First-principles data

## Cu4IrHf (F-43m, no. 216), substitutional Nb on the Hf site (Nb_{Hf}), 1-in-4 replacement
r2SCAN results
substitution energy: 0.71 eV

## GaIr3La4 (Pmm2, no. 25), substitutional Co on the Ir site (Co_{Ir}) (site 2 of 3), 1-in-12 replacement
PBEsol results
substitution energy: 1.30 eV

## SrBaTe2 (R3m, no. 160), substitutional As on the Te site (As_{Te}) (site 2 of 2), 1-in-14 replacement
HSE06 results
substitution energy: 2.71 eV

## CrB-type yttrium monosilicide, substitutional Zr on the Y site (Zr_{Y}), 1-in-16 replacement
HSE06 results
substitution energy: 0.21 eV

## aluminum tetraoxycarbide (Cmc2_1, no. 36), substitutional Br on the C site (Br_{C}), 1-in-6 replacement
SevenNet-0+D3(BJ) (machine-learned potential) results
substitution energy: 2.36 eV

## silver aluminum telluride (I-42d, no. 122), substitutional Sn on the Te site (Sn_{Te}), 1-in-16 replacement
PBEsol results
substitution energy: 1.92 eV

## W2LaSi2C (P4/mmm, no. 123), substitutional Bi on the Si site (Bi_{Si}), 1-in-8 replacement
HSE06 results
remark: doubtful: it includes the strain energy of another functional's geometry
substitution energy: 2.24 eV

## CuRbO2 (C2/c, no. 15), substitutional Ba on the Rb site (Ba_{Rb}), 1-in-8 replacement
r2SCAN+D3(BJ)-ATM results
substitution energy: -2.62 eV